First-principles data

At the r2SCAN level, Sm3Co2Ge3 [Cmcm] shows a ΔE<sub>f</sub> of -0.7 eV atom⁻¹.

At the r2SCAN level, Ba2Pd3Si5 [Ibam] shows a ΔE<sub>f</sub> of -0.6 eV atom⁻¹.

At the r2SCAN level, MgRuO<sub>4</sub> [No. 13] shows a ΔE<sub>f</sub> of -1.6 eV atom⁻¹.

According to r2SCAN, HfZrSeS<sub>5</sub> [No. 6] has a ΔE<sub>f</sub> of -1.4 eV atom⁻¹.

As measured, BP (F-43m) has a formation enthalpy of -27.6 kcal/mol (cubic, 298 K). At the r2SCAN+rVV10 level, zinc-blende BP [F-43m] shows a ΔE<sub>f</sub> of -0.5 eV atom⁻¹.

According to r2SCAN, Ba<sub>3</sub>Y<sub>2</sub>O<sub>6</sub> [No. 139] has a ΔE<sub>f</sub> of -3.2 eV atom⁻¹.

According to r2SCAN, Ti<sub>2</sub>VPd [No. 225] has a ΔE<sub>f</sub> of -0.3 eV atom⁻¹.

According to vdW-DF3-opt2, Sb8S3 [R-3m] has a ΔE<sub>f</sub> of -0.1 eV atom⁻¹.

According to r2SCAN, Ti3AsN [Cmcm] has a ΔE<sub>f</sub> of -1.4 eV atom⁻¹.

According to r2SCAN, MgGaAlTe<sub>4</sub> [No. 82] has a ΔE<sub>f</sub> of -0.7 eV atom⁻¹.

At the r2SCAN level, dolomite-type SrMg(CO<sub>3</sub>)<sub>2</sub> shows a ΔE<sub>f</sub> of -2.3 eV atom⁻¹.

At the r2SCAN level, Hf<sub>2</sub>ZrSi<sub>2</sub> [No. 127] shows a ΔE<sub>f</sub> of -0.9 eV atom⁻¹.